Simulation summary

When tetragonal (P42/nmc) ZrO2 with La on 6.25% of the cation sites and compensating vacancies on 1.56% of the O sites (stress-free, one quasi-random Zr30La2O63 cell) is calculated with r2SCAN+rVV10, the crystal density is 6.098 g/cc and the effective polar phonon frequency is 187 1/cm.